With PBEsol, we obtain for tetrataenite (FeNi) (P4/mmm starting geometry) (remark: doubtful: it includes the strain energy of another functional's geometry) a formation energy per atom of -0.05 eV per atom.
Calculations on Ta3SbO10 (space group Pmm2) with LDA yield a formation energy per atom of -2.72 eV per atom.
Calculations on Al₂GaLuO₆ (space group No. 146) with PBE (remark: doubtful: it includes the strain energy of another functional's geometry) yield a formation energy per atom of -2.73 eV per atom.
With PBE, we obtain for Ca4CI4 (space group I4/mmm) (remark: doubtful: it includes the strain energy of another functional's geometry) a formation energy per atom of -0.99 eV per atom.
With PBE, we obtain for Fe₂BaP₄ (space group No. 70) a formation energy per atom of -0.62 eV per atom.
Calculations on CrFe3 (space group P4/mmm) with PET-OMat-S (machine-learned potential) yield a formation energy per atom of 0.06 eV per atom.
With PBE, we obtain for ordered In₁.₅Ga₀.₅Se₃ (space group No. 146) a formation energy per atom of -0.44 eV per atom.
Calculations on LaAgSeTe (space group R3m) with PET-MAD-S 1.6+D3(BJ) (machine-learned potential) (remark: doubtful: it relaxed to a cell whose proportions differ from the given one's by over 8%) yield a formation energy per atom of -1.31 eV per atom.